Calculated properties

crystal, system, method, remark, standard-state Gibbs free energy change (25 °C) [kJ mol⁻¹]
"aqueous conversion of [In(NO3)3(H2O)3] (octahedral, singlet, ligand bound by 3 O) to [In(NO3)3(H2O)4] (capped trigonal prismatic, singlet, ligand bound by 3 O)", "balanced by liquid water; ligand, in any protonation state: nitrate", r²SCAN-D4/SMD//B3LYP-D4 with no outer waters, not checked against measurements, 16.6